DFT results

| Compound | Symmetry | Functional | Result |
|---|---|---|---|
| B1 Co1 In1 Rh2 | P4/mmm | r²SCAN | unscreened Drude ħω_p 2.69 eV; first (lowest) plasmon energy 15.16 eV; plasmonic quality factor −ε1/ε2 at 633 nm 0.09; solar absorptance of an opaque sample 45 %; visible light transmission (VLT) through a 10 nm film 22 %; average interband dielectric loss factor ε″ over the 800–2500 nm band 28 |
| Au1 Nb1 Ru1 | Cmcm | r²SCAN | unscreened Drude ħω_p 3.60 eV; smallest eigenvalue of the unscreened plasma frequency tensor 2.07 eV; first (lowest) plasmon energy 11.18 eV; solar absorptance of an opaque sample 40 %; visible light transmission (VLT) through a 10 nm film 12 %; spectral width of the hyperbolic regime 0.00 eV |
| Ag2 In3 La1 | C2/m | r²SCAN | unscreened Drude ħω_p 3.59 eV; smallest eigenvalue of the unscreened plasma frequency tensor 2.61 eV; first (lowest) plasmon energy 11.14 eV; plasmonic quality factor −ε1/ε2 at 633 nm 0.40; solar absorptance of an opaque sample 35 %; visible light transmission (VLT) through a 10 nm film 22 % |
| Ga5 Rh6 Zr1 | Cmmm | r²SCAN | unscreened Drude ħω_p 3.77 eV; smallest eigenvalue of the unscreened plasma frequency tensor 2.78 eV; first (lowest) plasmon energy 18.59 eV; solar absorptance of an opaque sample 48 %; visible light transmission (VLT) through a 10 nm film 25 %; spectral width of the hyperbolic regime 0.00 eV |
| Rh5SnAs | P4/mmm | r²SCAN | unscreened Drude ħω_p 4.42 eV; smallest eigenvalue of the unscreened plasma frequency tensor 4.33 eV; first (lowest) plasmon energy 20.70 eV; plasmonic quality factor −ε1/ε2 at 633 nm 0.05; solar absorptance of an opaque sample 36 %; visible light transmission (VLT) through a 10 nm film 16 % |
| Rh1 Ru1 Sc1 Y1 | F-43m | r²SCAN | unscreened Drude ħω_p 5.84 eV; first (lowest) plasmon energy 11.63 eV; plasmonic quality factor −ε1/ε2 at 633 nm 0.40; solar absorptance of an opaque sample 41 %; visible light transmission (VLT) through a 10 nm film 41 %; average interband dielectric loss factor ε″ over the 800–2500 nm band 33 |
| Ca1 Pt2 Sr1 | P-6m2 | r²SCAN | unscreened Drude ħω_p 3.98 eV; smallest eigenvalue of the unscreened plasma frequency tensor 2.64 eV; first (lowest) plasmon energy 7.94 eV; solar absorptance of an opaque sample 55 %; visible light transmission (VLT) through a 10 nm film 61 %; spectral width of the hyperbolic regime 0.00 eV |
| In2 Pd9 Sc1 | P4/mmm | r²SCAN | unscreened Drude ħω_p 4.29 eV; smallest eigenvalue of the unscreened plasma frequency tensor 3.48 eV; solar absorptance of an opaque sample 39 %; visible light transmission (VLT) through a 10 nm film 15 %; spectral width of the hyperbolic regime 0.00 eV; average interband dielectric loss factor ε″ over the 800–2500 nm band 35 |